Calculated properties

crystal & symmetry & system & theory & result \\
\hline
Co5Pt3Pd2 & P2/m & no spin & PBEsol & D(E) averaged from about 0.4 eV below to about 0.4 eV above EF 2.167 states/eV per atom \\
Fe5ZnO8 & F-43m & - & vdW-DF-C09 & D(E) averaged from about 0.4 eV below to about 0.4 eV above EF 0.613 states/eV per atom; spin polarization P close to the Fermi level -28.65 %; maximum site-projected spin moment 3.731 μB \\